Calculated properties

* thermal ALD of Ru on Ru(10-11) from Ru(cymene)(chd), then N2H4, doses: 10 Pa for 2 s then 100 Pa for 10 s, with 5 s purges, chd: 1,3-cyclohexadiene, cymene: p-cymene: a mean-field microkinetic model on rev-vdW-DF2 (worse than guessing on published processes) (remark: this model missed its lab check; the model has no sink for the precursor's carbon, so any that stays limits growth; no growth of Ru, with solid C favoured; that may be false, as this functional puts deposition too far uphill) net Ru GPC at 100 °C 0.00 atoms/nm², net Ru GPC at 200 °C 0.00 atoms/nm²